Calculated properties

Stillinger-Weber (force field) predicts that rhombohedral HgZn4Se2STe2 [No. 160] (remark: doubtful: the cell and its end members may not have kept one structure) has an alloy formation enthalpy from the R3m parent compounds HgZn4Se3Te2 and HgZn4S3Te2 of 5.461 meV/atom.
PBE+D3 gives rhombohedral HgZn4SeS2Te2 [No. 160] (remark: doubtful: it includes the strain energy of another functional's geometry) an alloy formation enthalpy from the R3m parent compounds HgZn4Se3Te2 and HgZn4S3Te2 of 4.480 meV/atom.